Computed values

1. pristine tantalum (110) substrate, surface Ta atom (bonded to 10 Ta, and to Al of the adsorbate; level with the adsorbate-free surface's top heavy atom; one of 2 alike) beside the adsorbed product of the step AlMe2* → AlMe* + Me* (earlier: AlMe3 monomer dissociates at its bond to Me), coverage 0.81 × 10¹⁴ cm⁻²: r2SCAN+rVV10 (remark: the product may have lower forms) minimum bond distance r_min(Ta–Ta) 2.75 Å, maximum Ta–Ta bond length 3.41 Å, substrate–adsorbate bond distance d(Ta–Al) 2.68 Å